InGaZnO4 in the amorphous phase, In atom (with a share of the trapped electrons; neighbours O at 2.14, 2.22, 2.24, 2.41 and 2.47 Å; nearest metal Zn at 2.61 Å; 2.01 Å from the defect) at an O vacancy holding one H (charge -1; as H on metal; the missing O was bonded to 3 In and 1 Zn; nearest metals Zn at 1.7 Å, In at 2.0 Å, In at 2.3 Å, In at 2.3 Å and Zn at 3.0 Å) by HSE06 on r2SCAN geometries (remark: such values missed their lab check, which had only other elements; a learned potential made the glass; it may ionize in a larger cell; metals trap two of the electrons, and in HSE06 such forms are almost never as stable as charge +1; the sign means little, as η is near 1) -> ¹¹⁵In quadrupolar coupling constant C_Q 212 MHz, quadrupole asymmetry parameter η 0.99